First-principles data

Formula & Space group & Case & Functional & Remark & Result \\
\hline
TaRu & P4/mmm, tetragonal & under biaxial strain of +2% in the (001) plane & LDA & - & calculated E$_g$ 0.00 eV \\
MgY$_4$ScFe$_2$ & R$\bar{3}$m, rhombohedral & - & SevenNet-l3i5 (machine-learned potential) & without LO-TO splitting & maximum zone-center phonon frequency (no LO-TO splitting) 203 1/cm \\
SnZnO$_2$ & Pm, monoclinic & - & r2SCAN+D3(BJ) & - & smallest first-neighbour distance of zinc 1.981 Å; first-shell Zn bond distance (max.) 2.113 Å \\
cesium magnesium fluoride (CsMgF$_3$) & Pm$\bar{3}$m, cubic & - & PBE & - & volume per atom 15.4 Å^3/atom \\